First-principles data

GaN, nearest-neighbor B_Ga–Be_Ga pair | HSE06 hybrid DFT (remark: shallow levels aren't counted) | most positive stable charge state: 0 e | lowest stable q: -1 e
4H-SiC, O_C defect | HSE06 hybrid DFT (remark: shallow levels aren't counted) | most positive stable charge state: 2 e | lowest stable q: 0 e
HfZrO4 (space group Pc), interstitial O, an ordered alloy | HSE06 hybrid DFT (remark: the host may rearrange around O_i(+2); shallow levels aren't counted) | most positive stable charge state: 2 e
cuprite Cu2O, nearest-neighbor Cl_O–Na_Cu pair | HSE06 hybrid DFT (remark: shallow levels aren't counted) | most positive stable charge state: 1 e